DFT results

1. orthorhombic CaIrInGa (Cmc21): r2SCAN ωp 4.74 eV, Fermi velocity vF (rms) 5.94 ×10⁵ m/s, product of electrical resistivity ρ and carrier mean free path λ 14.0 ×10⁻¹⁶ Ω m², plasma frequency along the direction where it is lowest 3.08 eV, max. plasma freq. 5.45 eV, best-axis ρλ 10.9 ×10⁻¹⁶ Ω m²
2. ZrPd2 (I4/mmm): r2SCAN ωp 4.49 eV, Fermi velocity vF (rms) 4.82 ×10⁵ m/s, product of electrical resistivity ρ and carrier mean free path λ 12.8 ×10⁻¹⁶ Ω m², plasma frequency along the direction where it is lowest 3.54 eV, max. plasma freq. 4.89 eV, best-axis ρλ 10.6 ×10⁻¹⁶ Ω m²
3. tetragonal Rh3GeB (P4/mbm): r2SCAN ωp 1.50 eV, Fermi velocity vF (rms) 2.60 ×10⁵ m/s, product of electrical resistivity ρ and carrier mean free path λ 60.4 ×10⁻¹⁶ Ω m², plasma frequency along the direction where it is lowest 1.18 eV, max. plasma freq. 1.64 eV, best-axis ρλ 51.7 ×10⁻¹⁶ Ω m²
4. orthorhombic Y2Zn3In3 (Pmmm): r2SCAN ωp 5.19 eV, Fermi velocity vF (rms) 7.28 ×10⁵ m/s, product of electrical resistivity ρ and carrier mean free path λ 14.1 ×10⁻¹⁶ Ω m², plasma frequency along the direction where it is lowest 4.73 eV, max. plasma freq. 5.53 eV, best-axis ρλ 12.6 ×10⁻¹⁶ Ω m²
5. Nb2Rh9Zn (P4/mmm): r2SCAN ωp 4.94 eV, Fermi velocity vF (rms) 4.49 ×10⁵ m/s, product of electrical resistivity ρ and carrier mean free path λ 9.71 ×10⁻¹⁶ Ω m², plasma frequency along the direction where it is lowest 3.91 eV, max. plasma freq. 5.39 eV, best-axis ρλ 8.17 ×10⁻¹⁶ Ω m²
6. monoclinic ZrTi2Pd4As4 (Pm): r2SCAN ωp 1.11 eV, Fermi velocity vF (rms) 2.20 ×10⁵ m/s, product of electrical resistivity ρ and carrier mean free path λ 94.9 ×10⁻¹⁶ Ω m², plasma frequency along the direction where it is lowest 0.91 eV, max. plasma freq. 1.30 eV, best-axis ρλ 74.3 ×10⁻¹⁶ Ω m²
7. trigonal Ca2Ni4SnSi (P-3m1): r2SCAN ωp 5.17 eV, Fermi velocity vF (rms) 5.83 ×10⁵ m/s, product of electrical resistivity ρ and carrier mean free path λ 11.2 ×10⁻¹⁶ Ω m², plasma frequency along the direction where it is lowest 2.50 eV, max. plasma freq. 6.08 eV, best-axis ρλ 8.34 ×10⁻¹⁶ Ω m²
8. orthorhombic Mn5Co6Sb (Immm): r2SCAN ωp 2.87 eV, Fermi velocity vF (rms) 2.47 ×10⁵ m/s, product of electrical resistivity ρ and carrier mean free path λ 16.9 ×10⁻¹⁶ Ω m², plasma frequency along the direction where it is lowest 2.55 eV, max. plasma freq. 3.09 eV, best-axis ρλ 15.5 ×10⁻¹⁶ Ω m²
9. orthorhombic TiFe2Co3 (Cmmm): r2SCAN ωp 3.37 eV, Fermi velocity vF (rms) 4.04 ×10⁵ m/s, product of electrical resistivity ρ and carrier mean free path λ 19.2 ×10⁻¹⁶ Ω m², plasma frequency along the direction where it is lowest 3.13 eV, max. plasma freq. 3.73 eV, best-axis ρλ 16.8 ×10⁻¹⁶ Ω m²
10. CeRuAsO (P4/nmm): r2SCAN ωp 1.83 eV, Fermi velocity vF (rms) 1.78 ×10⁵ m/s, product of electrical resistivity ρ and carrier mean free path λ 41.1 ×10⁻¹⁶ Ω m², plasma frequency along the direction where it is lowest 0.56 eV, max. plasma freq. 2.20 eV, best-axis ρλ 30.5 ×10⁻¹⁶ Ω m²
11. trigonal HfNbCAs (P-3m1): r2SCAN ωp 3.20 eV, Fermi velocity vF (rms) 6.06 ×10⁵ m/s, product of electrical resistivity ρ and carrier mean free path λ 30.2 ×10⁻¹⁶ Ω m², plasma frequency along the direction where it is lowest 3.18 eV, max. plasma freq. 3.21 eV, best-axis ρλ 29.4 ×10⁻¹⁶ Ω m²
12. monoclinic AgZn3Ga12 (C2/m): r2SCAN ωp 8.01 eV, Fermi velocity vF (rms) 11.4 ×10⁵ m/s, product of electrical resistivity ρ and carrier mean free path λ 9.42 ×10⁻¹⁶ Ω m², plasma frequency along the direction where it is lowest 7.54 eV, max. plasma freq. 8.38 eV, best-axis ρλ 8.51 ×10⁻¹⁶ Ω m²
13. SrIr2Ga3 (Cmcm): r2SCAN ωp 3.52 eV, Fermi velocity vF (rms) 5.00 ×10⁵ m/s, product of electrical resistivity ρ and carrier mean free path λ 21.5 ×10⁻¹⁶ Ω m², plasma frequency along the direction where it is lowest 3.36 eV, max. plasma freq. 3.67 eV, best-axis ρλ 19.4 ×10⁻¹⁶ Ω m²
14. Y3Sc3CuTe2 (P-62m): r2SCAN ωp 2.22 eV, Fermi velocity vF (rms) 2.12 ×10⁵ m/s, product of electrical resistivity ρ and carrier mean free path λ 23.6 ×10⁻¹⁶ Ω m², plasma frequency along the direction where it is lowest 1.38 eV, max. plasma freq. 3.31 eV, best-axis ρλ 11.0 ×10⁻¹⁶ Ω m²
15. Ba2AlGe (Amm2): r2SCAN ωp 1.65 eV, Fermi velocity vF (rms) 3.45 ×10⁵ m/s, product of electrical resistivity ρ and carrier mean free path λ 66.5 ×10⁻¹⁶ Ω m², plasma frequency along the direction where it is lowest 0.66 eV, max. plasma freq. 2.08 eV, best-axis ρλ 46.1 ×10⁻¹⁶ Ω m²
16. hexagonal AmPd2Au3 (P6/mmm): r2SCAN ωp 3.52 eV, Fermi velocity vF (rms) 3.54 ×10⁵ m/s, product of electrical resistivity ρ and carrier mean free path λ 17.9 ×10⁻¹⁶ Ω m², plasma frequency along the direction where it is lowest 3.01 eV, max. plasma freq. 3.75 eV, best-axis ρλ 15.7 ×10⁻¹⁶ Ω m²